Simulation summary

We ran transition-state theory on r²SCAN+rVV10 on (1-ethyl-1,4-cyclohexadiene)(ethylbenzene)ruthenium adsorbed on a full inhibitor layer of (dimethylamino)trimethylsilane (bound by SiMe3(NMe2) + H* → SiC3H9* + C2H7N; 2.8 per nm²) on amorphous SiO2 with 4.1 OH per nm² (1.45 nm² cell) (remark: not checked against measurements; crowded by its periodic images; one patch of a glass that a learned potential made; the slab has a lower form; with estimated vibrations) and found that its common logarithm of k_des in s⁻¹ for the molecularly adsorbed species leaving intact at 150 °C is 12.9.